At the r2SCAN+rVV10 level, glassy Bi0.46Al0.4Te0.14O1.57 (remark: a learned potential made the glass) shows a harmonic heat capacity (500 K) of 0.380 J/(g K) and a harmonic heat capacity (600 K) of 0.393 J/(g K).

At the a learned potential level, glassy Al0.54Mg0.28Ti0.1Si0.08O1.45 shows a density of 2.936 g/cm³, a number density of 83.945 atoms/nm³ and a mean coordination of the cations of 4.550.

At the HSE06 level, a Mn-for-Ti substitution in glassy O-Ti (33.3 at.% Ti, balance O) (site-to-site average) (remark: this method failed its lab check; a learned potential made the glass) shows an effective correlation energy U (charge -1) of 0.97 eV.

According to r2SCAN+rVV10, amorphous Ti43Nb36Ta21 oxide (remark: a learned potential made the glass; this method failed its lab check; its conductivities tend to be low) has a Allen-Feldman thermal conductivity (100 K) of 0.419 W/(m K), a Allen-Feldman thermal conductivity (150 K) of 0.593 W/(m K), a Allen-Feldman thermal conductivity (200 K) of 0.720 W/(m K), a Allen-Feldman thermal conductivity (250 K) of 0.812 W/(m K), a Allen-Feldman thermal conductivity (400 K) of 0.967 W/(m K) and a Allen-Feldman thermal conductivity (500 K) of 1.02 W/(m K).

At the r2SCAN level, a Ti-for-Ge substitution in glassy O-Ge (33.3 at.% Ge, balance O) (site-to-site average) (remark: the same calculation in HSE06 failed its lab check; a learned potential made the glass) shows a transition level above valence band (+1/0) of -0.18 eV.

At the r2SCAN level, amorphous Al78Ta22 oxide (remark: a learned potential made the glass) shows a static dielectric constant of 10.829.

According to r2SCAN with HSE06's shift, glassy Y0.38Zn0.36Si0.26O1.45 (remark: a learned potential made the glass) has a calculated Tauc gap of 4.402 eV and a refractive index at 633 nm of 1.836.

According to r2SCAN+rVV10, glassy In0.47Zn0.3Zr0.23O1.47 (remark: a learned potential made the glass) has an electronic dielectric constant of 4.39 and a static dielectric constant of 18.7.

According to r2SCAN+rVV10, glassy hafnium lutetium silicon oxynitride (Lu/(Hf+Lu+Si) = 0.39, Si/(Hf+Lu+Si) = 0.11, N/(N+O) = 0.13) (remark: a learned potential made the glass) has a Cahill-Pohl minimum thermal conductivity at 300 K of 0.88 W/(m K), a Cahill-Pohl minimum thermal conductivity at high temperature of 0.97 W/(m K), a longitudinal speed of sound of 4.65 km/s and a transverse speed of sound of 2.46 km/s.

According to r2SCAN+rVV10, glassy Hf0.91Te0.09O2 (remark: a learned potential made the glass; this method failed its lab check; its conductivities tend to be low) has a Allen-Feldman thermal conductivity (600 K) of 0.940 W/(m K).

According to r2SCAN, amorphous Zr79B13Si8 (remark: a learned potential made the glass) has a density of 6.19 g/cm³.

According to r2SCAN+rVV10, amorphous Si65N35 at 2.270 g/cm³ (remark: a learned potential made the glass) has a pressure of -5.8 GPa.

According to r2SCAN+rVV10, glassy carbon-hydrogen (91 at.% C and 9 at.% H, 2.375 g/cm3) (remark: a learned potential made the glass) has a pressure of 3.3 GPa.

According to r2SCAN+rVV10, glassy Sn0.75Ga0.16In0.09Ox (remark: a learned potential made the glass) has a mean Born charge (Ga) of 3.09 e, a mean Born charge (In) of 3.38 e, a mean Born charge (O) of -2.05 e and a mean Born charge (Sn) of 4.06 e.

At the r2SCAN+D3 level, glassy Ga0.13Ge0.37Se0.415S0.085 (remark: a learned potential made the glass) shows a calculated gap without tail states of 1.551 eV.

According to r2SCAN with HSE06's shift, glassy Ta0.63Hf0.27Ba0.1O2.21 (remark: a learned potential made the glass) has a calculated Tauc gap of 4.921 eV and a refractive index at 633 nm of 2.050.

According to HSE06, glassy Al0.74Si0.26O1.63 (remark: a learned potential made the glass) has a calculated gap with tail states of 5.338 eV.

At the r2SCAN+rVV10 level, glassy zirconium hafnium oxide (Hf/(Zr+Hf) = 0.11) (remark: a learned potential made the glass) shows a Cahill-Pohl minimum thermal conductivity at 300 K of 1.0 W/(m K), a Cahill-Pohl minimum thermal conductivity at high temperature of 1.2 W/(m K), a longitudinal speed of sound of 5.72 km/s and a transverse speed of sound of 2.92 km/s.

At the r2SCAN+rVV10 level, amorphous Al55Hf45 oxynitride with 42% N (remark: a learned potential made the glass) shows a harmonic heat capacity (100 K) of 0.130 J/(g K), a harmonic heat capacity (150 K) of 0.204 J/(g K), a harmonic heat capacity (200 K) of 0.268 J/(g K), a harmonic heat capacity (250 K) of 0.320 J/(g K), a harmonic heat capacity (300 K) of 0.359 J/(g K) and a harmonic heat capacity (400 K) of 0.413 J/(g K).

At the r2SCAN level, amorphous Al60P28B12 oxide (remark: a learned potential made the glass) shows a static dielectric constant of 5.699.

At the r2SCAN level, amorphous Fe63Co19B18 (remark: a learned potential made the glass) shows a harmonic heat capacity (100 K) of 0.232 J/(g K), a harmonic heat capacity (150 K) of 0.331 J/(g K), a harmonic heat capacity (200 K) of 0.390 J/(g K), a harmonic heat capacity (250 K) of 0.426 J/(g K), a harmonic heat capacity (300 K) of 0.450 J/(g K) and a harmonic heat capacity (400 K) of 0.476 J/(g K).

According to r2SCAN+rVV10, glassy aluminum silicon oxynitride (Si/(Al+Si) = 0.35, N/(N+O) = 0.18) (remark: a learned potential made the glass) has a harmonic heat capacity (100 K) of 0.219 J/(g K), a harmonic heat capacity (150 K) of 0.386 J/(g K), a harmonic heat capacity (200 K) of 0.534 J/(g K), a harmonic heat capacity (250 K) of 0.659 J/(g K), a harmonic heat capacity (300 K) of 0.760 J/(g K) and a harmonic heat capacity (400 K) of 0.905 J/(g K).

At the r2SCAN+rVV10 level, glassy Al0.51Hf0.24Si0.16Nb0.09O1.79 (remark: a learned potential made the glass) shows a density of 4.889 g/cm³, a Young's modulus of 126.187 GPa, a mean coordination of the cations of 5.023, a mean bond length of 1.892 Å and a formation energy of -3.248 eV/atom.

According to r2SCAN+rVV10, amorphous Y2Si2O7 (remark: a learned potential made the glass) has a harmonic heat capacity (500 K) of 0.668 J/(g K) and a harmonic heat capacity (600 K) of 0.700 J/(g K).